Simulation summary

Crystal & System & Method & Remark & Last normal stress before it first gives way [GPa] \\
\hline
Ga replacing Al at the Σ7 (321)[$\bar{1}$11] symmetrical tilt grain boundary in face-centred cubic Al & one Ga atom per 0.30 nm² of boundary, pulled along its normal at 0 K with the lateral lattice held, 52-site bicrystal 4.9 Å across at its narrowest with boundaries 14 Å apart & PBEsol & not checked against measurements & 8.2 \\